DFT results

At the HSE level, Na on the Al site (Na_{Al}) in AlN (charge -1, spin 1/2, about Cs symmetry, nucleus: Al with 4 N at 1.81 to 1.91 Å, 5.12 Å from the atom with the most spin, mean of 2 alike) (remark: the isotropic part lacks core polarization) shows a ²⁷Al Fermi contact coupling A_iso of -1.50 MHz and a ²⁷Al dipolar hyperfine coupling b (A∥ = a_iso + 2b) of 0.31 MHz. According to r2SCAN on HSE06 geometries, a Ga–Mg defect pair (Ga_{Al}–Mg_{Al}) in corundum (Al2O3) (charge +2, spin 3/2, about C1 symmetry, nucleus: Al with 6 O at 1.83 to 2.00 Å, 2.0 Å from the atom with the most spin) (remark: the isotropic part lacks core polarization) has a ²⁷Al Fermi contact coupling A_iso of -12.5 MHz and a ²⁷Al dipolar hyperfine coupling b (A∥ = a_iso + 2b) of -0.03 MHz.